First-principles data

hybrid DFT (HSE06) run on monoclinic HfO2 (space group P2_1/c), C_O, charge +1, spin 1/2, on the O site with 3 Hf at a mean 2.08 Å, about C1 symmetry, nucleus: Hf with 7 O at 2.04 to 2.24 Å, 3.14 Å from the atom with the most spin (remark: the isotropic part lacks core polarization) finished: ¹⁷⁷Hf principal hyperfine coupling constant (smallest in magnitude) = 23.9 MHz, ¹⁷⁷Hf HFC principal value Aii (second largest in magnitude) = 24.4 MHz, ¹⁷⁷Hf principal hyperfine coupling constant (largest in magnitude) = 29.3 MHz
hybrid DFT (HSE06) run on ordered Hf0.5Zr0.5O2 (space group Pc), Cu_Hf, polar orthorhombic phase, Hf and Zr in alternate (001) planes, charge +2, spin 3/2, about C1 symmetry, nucleus: Hf with 7 O at 2.04 to 2.21 Å, 3.64 Å from the atom with the most spin (remark: hardly checked against measurements for such a metal; a lower, rearranged state exists; the isotropic part lacks core polarization) finished: ¹⁷⁷Hf principal hyperfine coupling constant (smallest in magnitude) = -8.75 MHz, ¹⁷⁷Hf HFC principal value Aii (second largest in magnitude) = -9.24 MHz, ¹⁷⁷Hf principal hyperfine coupling constant (largest in magnitude) = -9.43 MHz